crystal	space group	method	remark	ΔH_mix relative to MgZnO2 (P3m1) and MgNiO2 (P3m1) [meV atom⁻¹]
Mg2ZnNiO4	Pm	rigid-ion Morse (force field)	doubtful: the cell and its end members may not have kept one structure	20.55